Relaxed structures from a DFT study of these cases:
- Pd in place of one Ni atom 0.1 Å below the Ni/Si-terminated NiSi(010) surface; axes b < a < c
- Pd in place of one Ni atom 1.6 Å below the Ni/Si-terminated NiSi(010) surface; axes b < a < c
- Pd in place of one Ni atom 3.3 Å below the Ni/Si-terminated NiSi(010) surface; axes b < a < c
- Pd in place of one Ni atom 5.0 Å below the Ni/Si-terminated NiSi(010) surface; axes b < a < c

They can include metastable forms, forms that only their symmetry keeps from distorting, and reference structures, such as a clean host or a free molecule. Many lattices were held, and may come from another functional. Learned potentials proposed many of the starting structures, and made any amorphous part.

A slab (27 Ni, 1 Pd and 28 Si atoms), relaxed in rev-vdW-DF2 with the first 16 atoms held:
56
Lattice="7.6088 0 0 -0.6272 7.5829 0 0 0 23.6" pbc="T T F"
Ni 6.301 1.15 5.5
Ni 0.941 2.583 5.5
Si 3.208 2.787 5.5
Si 6.317 3.427 5.5
Ni 2.183 4.942 5.5
Ni 4.431 6.374 5.5
Si 6.699 6.578 5.5
Si 2.199 7.218 5.5
Si 4.782 0.365 7.181
Si 0.283 1.005 7.181
Ni 2.55 1.209 7.181
Ni 4.799 2.641 7.181
Si 0.664 4.156 7.181
Si 3.774 4.796 7.181
Ni 6.041 5 7.181
Ni 0.681 6.433 7.181
Si 3.192 2.789 8.834
Si 6.322 3.417 8.837
Si 6.687 6.583 8.838
Si 2.203 7.209 8.839
Ni 6.29 1.141 8.866
Ni 0.93 2.573 8.87
Ni 2.174 4.933 8.873
Ni 4.423 6.364 8.876
Si 4.759 0.372 10.522
Si 0.285 0.988 10.523
Ni 2.555 1.211 10.523
Ni 4.797 2.645 10.513
Si 0.645 4.157 10.523
Si 3.781 4.77 10.521
Ni 6.05 5 10.526
Ni 0.68 6.442 10.519
Ni 6.293 1.137 12.188
Ni 0.936 2.568 12.179
Si 3.205 2.78 12.212
Si 6.32 3.395 12.187
Ni 2.173 4.937 12.163
Ni 4.422 6.37 12.161
Si 6.694 6.605 12.202
Si 2.199 7.214 12.208
Si 0.649 4.173 13.841
Si 3.766 4.794 13.849
Ni 6.031 4.996 13.784
Si 4.801 0.367 13.873
Si 0.291 1.005 13.904
Ni 2.567 1.199 13.887
Ni 4.799 2.66 13.877
Ni 0.66 6.449 13.873
Ni 0.95 2.608 15.401
Ni 2.139 4.929 15.405
Ni 4.416 6.304 15.407
Si 3.203 2.883 15.522
Si 2.296 7.185 15.503
Pd 6.277 1.131 15.645
Si 6.438 3.569 15.579
Si 6.707 6.448 15.595

A slab (27 Ni, 1 Pd and 28 Si atoms), relaxed in rev-vdW-DF2 with the first 16 atoms held:
56
Lattice="7.6088 0 0 -0.6272 7.5829 0 0 0 23.6" pbc="T T F"
Ni 6.301 1.15 5.5
Ni 0.941 2.583 5.5
Si 3.208 2.787 5.5
Si 6.317 3.427 5.5
Ni 2.183 4.942 5.5
Ni 4.431 6.374 5.5
Si 6.699 6.578 5.5
Si 2.199 7.218 5.5
Si 4.782 0.365 7.181
Si 0.283 1.005 7.181
Ni 2.55 1.209 7.181
Ni 4.799 2.641 7.181
Si 0.664 4.156 7.181
Si 3.774 4.796 7.181
Ni 6.041 5 7.181
Ni 0.681 6.433 7.181
Si 3.196 2.789 8.836
Si 6.324 3.416 8.835
Si 6.686 6.584 8.836
Si 2.203 7.208 8.837
Ni 6.292 1.139 8.876
Ni 0.932 2.571 8.872
Ni 2.173 4.931 8.872
Ni 4.422 6.366 8.87
Si 4.758 0.365 10.528
Si 0.293 0.984 10.529
Ni 2.558 1.211 10.524
Ni 4.806 2.647 10.514
Si 0.637 4.156 10.523
Si 3.782 4.779 10.517
Ni 6.049 5.003 10.521
Ni 0.676 6.434 10.518
Ni 6.291 1.142 12.165
Ni 0.921 2.587 12.177
Si 3.214 2.822 12.181
Si 6.313 3.419 12.214
Ni 2.169 4.921 12.175
Ni 4.431 6.356 12.178
Si 6.699 6.58 12.218
Si 2.21 7.168 12.171
Si 4.884 0.324 13.911
Si 0.188 1.039 13.927
Pd 2.553 1.194 13.941
Ni 4.803 2.643 13.888
Si 0.655 4.161 13.895
Si 3.767 4.789 13.886
Ni 6.04 4.989 13.874
Ni 0.655 6.43 13.899
Ni 6.262 1.123 15.53
Ni 0.89 2.617 15.495
Ni 2.154 4.905 15.452
Ni 4.43 6.299 15.471
Si 3.229 2.927 15.642
Si 6.351 3.419 15.557
Si 6.677 6.631 15.561
Si 2.303 7.121 15.656

A slab (27 Ni, 1 Pd and 28 Si atoms), relaxed in rev-vdW-DF2 with the first 16 atoms held:
56
Lattice="7.6088 0 0 -0.6272 7.5829 0 0 0 23.6" pbc="T T F"
Ni 6.301 1.15 5.5
Ni 0.941 2.583 5.5
Si 3.208 2.787 5.5
Si 6.317 3.427 5.5
Ni 2.183 4.942 5.5
Ni 4.431 6.374 5.5
Si 6.699 6.578 5.5
Si 2.199 7.218 5.5
Si 4.782 0.365 7.181
Si 0.283 1.005 7.181
Ni 2.55 1.209 7.181
Ni 4.799 2.641 7.181
Si 0.664 4.156 7.181
Si 3.774 4.796 7.181
Ni 6.041 5 7.181
Ni 0.681 6.433 7.181
Si 3.19 2.79 8.84
Si 6.323 3.42 8.841
Si 6.686 6.577 8.834
Si 2.208 7.212 8.839
Ni 6.283 1.14 8.864
Ni 0.928 2.572 8.88
Ni 2.179 4.941 8.87
Ni 4.423 6.364 8.877
Si 4.77 0.364 10.539
Si 0.267 0.942 10.501
Ni 2.572 1.195 10.521
Ni 4.802 2.648 10.504
Si 0.633 4.21 10.485
Si 3.77 4.786 10.538
Ni 6.04 5.011 10.533
Ni 0.685 6.455 10.535
Ni 6.278 1.134 12.211
Pd 0.945 2.581 12.219
Si 3.301 2.788 12.24
Si 6.215 3.44 12.241
Ni 2.19 4.958 12.209
Ni 4.427 6.37 12.205
Si 6.699 6.575 12.242
Si 2.202 7.225 12.242
Si 4.801 0.362 13.928
Ni 2.575 1.183 13.943
Si 3.766 4.817 13.925
Ni 6.034 5 13.919
Ni 0.675 6.457 13.928
Si 0.269 0.955 13.978
Ni 4.786 2.647 13.963
Si 0.647 4.22 13.988
Ni 6.269 1.12 15.507
Ni 0.913 2.561 15.468
Ni 2.171 4.932 15.501
Ni 4.415 6.348 15.489
Si 3.157 2.863 15.572
Si 6.386 3.401 15.571
Si 6.668 6.623 15.611
Si 2.285 7.197 15.585

A slab (27 Ni, 1 Pd and 28 Si atoms), relaxed in rev-vdW-DF2 with the first 16 atoms held:
56
Lattice="7.6088 0 0 -0.6272 7.5829 0 0 0 23.6" pbc="T T F"
Ni 6.301 1.15 5.5
Ni 0.941 2.583 5.5
Si 3.208 2.787 5.5
Si 6.317 3.427 5.5
Ni 2.183 4.942 5.5
Ni 4.431 6.374 5.5
Si 6.699 6.578 5.5
Si 2.199 7.218 5.5
Si 4.782 0.365 7.181
Si 0.283 1.005 7.181
Ni 2.55 1.209 7.181
Ni 4.799 2.641 7.181
Si 0.664 4.156 7.181
Si 3.774 4.796 7.181
Ni 6.041 5 7.181
Ni 0.681 6.433 7.181
Si 3.208 2.833 8.815
Si 2.218 7.16 8.796
Ni 6.287 1.141 8.855
Ni 0.911 2.587 8.872
Si 6.31 3.423 8.855
Ni 2.168 4.919 8.89
Ni 4.431 6.356 8.882
Si 6.697 6.569 8.852
Si 4.867 0.342 10.563
Si 0.185 0.985 10.564
Pd 2.545 1.202 10.56
Ni 4.814 2.657 10.559
Si 0.641 4.146 10.562
Si 3.77 4.782 10.561
Ni 6.042 4.999 10.56
Ni 0.664 6.418 10.559
Ni 0.914 2.589 12.248
Ni 2.171 4.92 12.234
Ni 4.431 6.356 12.241
Ni 6.288 1.141 12.274
Si 3.216 2.835 12.306
Si 6.307 3.423 12.264
Si 6.698 6.566 12.266
Si 2.213 7.159 12.325
Si 4.776 0.367 13.949
Si 0.296 1.004 13.945
Ni 2.558 1.202 13.934
Si 0.663 4.156 13.945
Ni 6.046 4.989 13.94
Ni 0.662 6.429 13.946
Ni 4.794 2.65 13.956
Si 3.778 4.806 13.955
Ni 6.282 1.127 15.485
Ni 0.922 2.557 15.495
Ni 2.157 4.919 15.495
Ni 4.404 6.356 15.502
Si 3.173 2.855 15.593
Si 6.395 3.399 15.587
Si 6.658 6.646 15.588
Si 2.259 7.195 15.594
